DFT results

According to r²SCAN, Y6Ge3Se2S (C2/m) (+1.5% biaxial strain in (001), no Poisson relaxation) has a mean distance to the nearest neighbour of 2.906 Å, a shortest distance from S to its first shell of neighbours of 2.959 Å and a longest distance from S to its first shell of neighbours of 2.963 Å.